Simulation summary

Crystal	Space group	Functional	Shortest Lu–neighbor distance in the first coordination shell [Å]	Longest Lu bond length in the first coordination shell [Å]
LiLu2NbO6	P21/c	DFT-HSE06	2.173	2.765